First-principles data

HSE06 ΔSCF on r2SCAN geometries predicts that a N-for-O substitution next to an interstitial H atom in monoclinic hafnium oxide in P21/c (charge +2, on the O site with 3 Hf at 2.04 to 2.14 Å, atom: Hf with 6 O at 2.08 to 2.21 Å and 1 N at 2.27 Å, 2.3 Å from the defect) (remark: such values missed their lab check, which had only other elements; the frozen core may make Hf's shifts 10 to 20% too large) has a change in hafnium 4f binding energy from its perfect-crystal value of 0.40 eV.

r2SCAN ΔSCF on HSE06 geometries predicts that a Hf atom (bonded to 6 O at 2.02 to 2.32 Å and 1 Hf at 3.73 Å; 2.1 Å from the defect's centre; 1.4 Å into the monoclinic HfO2 from the interface) at an O vacancy (charge 0; 1.8 Å into the monoclinic HfO2 from the interface) in a stack of monoclinic HfO2(001) on amorphous SiO2 (remark: atoms' shifts narrowly missed their lab check; one small model of the interface; the frozen core made Hf's shifts 21% too large in test molecules) has a Hf 4f CLS vs. the average BE in the defect-free m-HfO2 interior of -0.38 eV.

r2SCAN ΔSCF on HSE06 geometries predicts that a Hf atom (bonded to 6 O at 1.93 to 2.79 Å; 2.5 Å from the defect's centre; 1.1 Å into the amorphous HfO2 from the interface) at an O vacancy (charge +2; 1.0 Å into the amorphous Al2O3 from the interface) in a stack of HfO2 on Al2O3 (both amorphous) (remark: atoms' shifts narrowly missed their lab check; one small model of the interface; includes a wider rearrangement of the stack; the frozen core made Hf's shifts 21% too large in test molecules) has a ΔBE (Hf 4f, same atom, with defect minus without) of 0.39 eV.

r2SCAN ΔSCF predicts that a Hf atom (bonded to 6 O at 1.98 to 2.29 Å; bonded to the added O; 3.0 Å into the monoclinic HfO2(010) from the electrode's outer plane) at interstitial O (2.0 Å into the monoclinic HfO2(010) from the electrode's outer plane) in a stack of monoclinic HfO2(010) sandwiched between TiN(001) electrodes with an excess of 3.7 O atoms/nm² (remark: atoms' shifts narrowly missed their lab check; one small model of the interface; includes a wider rearrangement of the stack; the shift's zero is unsure by a few tenths of an eV; the frozen core made Hf's shifts 21% too large in test molecules) has a Hf 4f XPS chemical shift relative to the average binding energy 3–5.5 Å from the metal electrode in defect-free monoclinic HfO2(010) of -0.35 eV.

HSE06 ΔSCF on r2SCAN geometries predicts that a vacancy on the O sublattice next to a vacancy on the Zr sublattice in HZO in Pc (polar orthorhombic phase, Hf and Zr in alternate (001) planes, charge -2, on the O site with 2 Zr at 2.04 to 2.16 Å and 1 Hf at 2.13 Å, atom: Hf with 6 O at 2.00 to 2.16 Å, 2.3 Å from the defect) (remark: such values missed their lab check, which had only other elements; the frozen core may make Hf's shifts 10 to 20% too large) has a change in hafnium 4f binding energy from its perfect-crystal value of -0.01 eV.

PBEsol ΔSCF on HSE06 geometries predicts that a Hf atom (bonded to 7 O at 2.04 to 2.23 Å; 6.2 Å from the defect's centre; 4.0 Å into the orthorhombic Hf0.5Zr0.5O2 from the interface) at interstitial H (charge +1; 2.2 Å into the orthorhombic Hf0.5Zr0.5O2 from the interface) in a stack of o-Hf0.5Zr0.5O2(100) on a-SiO2 (remark: atoms' shifts narrowly missed their lab check; one small model of the interface; the alloy is an ordered stand-in; the frozen core made Hf's shifts 21% too large in test molecules) has a core-level Hf 4f binding-energy shift (relative to the mean line inside the orthorhombic Hf0.5Zr0.5O2 without the defect) of 0.03 eV, an initial-state part of the Hf 4f shift (relative to the mean line inside the orthorhombic Hf0.5Zr0.5O2 without the defect) of 0.01 eV and a Hf 4f ΔBE, final-state part (ref. mean line inside defect-free o-Hf0.5Zr0.5O2) of 0.02 eV.